Computed values

We ran PET-OMAD-S (machine-learned potential) on Li6Cl2I3Br (P1) and found that its volume is 26.2 Å³ per atom.

When Co$_2$FeGa$_3$ (P4/mmm, tetragonal) is calculated with PET-OMat-S (machine-learned potential), the volume is 12.0 Å³ per atom.

When vacancy-ordered double perovskite Cs$_2$I$_6$Pd is calculated with r²SCAN, the volume is 42.5 Å³ per atom.

We ran vdW-DF2 on CuNb$_2$Pt (C2/m, monoclinic) and found that its volume is 17.0 Å³ per atom.

When C$_4$GePb$_2$Si$_2$Sn (P1, triclinic) is calculated with mBEEF, the volume is 16.1 Å³ per atom.

When Au$_3$Sc$_4$Tl (R$\bar{3}$m, rhombohedral) (at 3 GPa) is calculated with GGA-PBEsol, the volume is 19.2 Å³ per atom.

We ran MS-B86bl on Cr2Mn3Al (P4/mmm) (-1.5% biaxial strain in the (001) plane) and found that its volume is 11.0 Å³ per atom.

When Na2SeI4 (I4/mmm) is calculated with GGA-PBEsol, the volume is 36.1 Å³ per atom.